First-principles data

Compound; Space group; Case; Functional; Remark; Result
In2SSe2; I41md; Ti substituting for In, 1 in 12; DFT (r2SCAN); -; "total magnetic moment per cell 1 Bohr magnetons; largest atomic spin magnetic moment 0.786 Bohr magnetons"
IrTi2Ge2; C2/m, #12; -; PET-OMat-S (machine-learned potential); -; "polycrystalline shear modulus in the Voigt-Reuss-Hill approximation 43.37 GPa; Hill-averaged Young's modulus 118.3 GPa; Poisson's ratio (Voigt–Reuss–Hill average) 0.364; isotropic aggregate V_P 4.797 km/s; transverse sound velocity v_t of the polycrystalline aggregate 2.218 km/s; elastic-constant Debye temperature T_D 293.3 K"
WMo5Nb; Pm, #6; -; PET-MAD-S 1.6 (machine-learned potential); -; heat of formation -0.03 eV per atom
cubic RbCdF3; Pm-3m; Ag substituting for Cd, 1 in 7; DFT (r2SCAN); -; "lattice constant a 4.421 Å; mean distance between the dopant and its 6 nearest neighbours 2.211 Å; change in average atomic volume -0.464 %"
CaLaPdCu; F-43m; Sr substituting for La, 1 in 8; DFT (r2SCAN); -; D(E) averaged from about 0.4 eV below to about 0.4 eV above E_F 0.605 states/eV per atom
In2GaP2As; P-3m1; -; DFT (r2SCAN); -; "lattice constant a 3.826 Å; c-axis length 9.515 Å; mass per unit volume 6.004 g cm⁻³; average nearest-neighbor distance 2.686 Å; closest atom–atom distance 2.613 Å"
RuPtNi2Al4; P4mm; (110) surface, 10.6 Å film; optB86b-vdW; doubtful: it includes the strain energy of another functional's geometry; γ_surf 1.82 J/m2
SnScLaSrO6; R3, #146; -; hybrid DFT (HSE06); -; V/N 13.3 Å^3/atom